DFT results

bare Cu(111) slab, bis(acetylacetonato)dioxomolybdenum adsorbed, 1.48 nm² cell | r2SCAN+rVV10 | adsorption-induced dipole moment per cell, positive if its positive end points away from the surface: 1.16 e Å | change in work function upon adsorption: -1.42 eV | ZPE correction to E_ads: -0.03 eV | adsorption entropy ΔS_ads at 250 °C and 1 bar, harmonic approximation: -216 J/(mol K)
OH-terminated amorphous HfO2 (6.7 OH nm⁻²), (cyclopentadienyl)trimethoxohafnium adsorbed on a full inhibitor layer of aniline (bound by aniline + OH* → C6H6N* + H2O; 4.2 per nm²), 1.19 nm² cell, gas at 10 Pa | transition-state theory on HSE06-D3(BJ)//r2SCAN+rVV10 (remark: not checked against measurements; one patch of a glass that a learned potential made; with estimated vibrations) | base-10 logarithm of the equilibrium fractional coverage of the intact adsorbate at 250 °C, without reactions: -8.2